When amorphous In-Ga oxide (In:Ga = 2:1) (defect-free) is calculated with r2SCAN ΔSCF (remark: such values missed their lab check; a learned potential made the glass), the Δ⟨BE(O 1s) − BE(In 3d)⟩ vs crystalline In2O3, max over 8 quenched samples is 0.07 eV and the sample-to-sample variation (1σ) of the shift in the average O 1s minus In 3d binding-energy separation for 8 quenched samples is 0.06 eV.
When amorphous 3:1:1 indium-gallium-zinc oxide (quenched, defect-free, sample ID 6) is calculated with r2SCAN ΔSCF (remark: such values missed their lab check; a learned potential made the glass), the change in the mean O 1s − In 3d binding energy difference relative to crystalline In2O3 is -0.01 eV, the change in the average O 1s − Ga 2p binding energy difference relative to crystalline β-Ga2O3 is -0.42 eV and the change in the mean O 1s − Zn 2p binding energy difference relative to crystalline ZnO is -0.33 eV.
When amorphous In-Zn oxide (In:Zn = 1:3) (defect-free, quenched sample 7) is calculated with LAK ΔSCF on r2SCAN geometries (remark: such values missed their lab check; a learned potential made the glass), the change in the mean O 1s − In 3d binding energy difference relative to crystalline In2O3 is -0.03 eV and the change in the mean O 1s − Zn 2p binding energy difference relative to crystalline ZnO is -0.50 eV.